DFT results

According to DD-PBE0 on HSE06 geometries, interstitial gold in wurtzite gallium nitride (P6$_{3}$mc, no. 186) (charge 0, spin 1/2, about C1 symmetry, nucleus: Ga with 4 N at 1.93 to 1.95 Å, 4.92 Å from the atom with the most spin) (remark: the isotropic part lacks core polarization) has an A$_{iso}$(⁶⁹Ga) of 91.7 MHz and a dipolar hyperfine coupling T(⁶⁹Ga) (A∥ = A$_{iso}$ + 2T) of 4.11 MHz.

According to DD-PBE0 on HSE06 geometries, a defect pair of an oxygen-on-phosphorus substitution and a zinc-on-gallium substitution in 3C-gallium phosphide (charge -1, spin 1/2, about Cs symmetry, nucleus: Ga with 3 P at 2.38 to 2.39 Å, with the most spin) (remark: this charge is never the stable one; the isotropic part lacks core polarization) has an A$_{iso}$(⁶⁹Ga) of 1986 MHz and a dipolar hyperfine coupling T(⁶⁹Ga) (A∥ = A$_{iso}$ + 2T) of 67.5 MHz.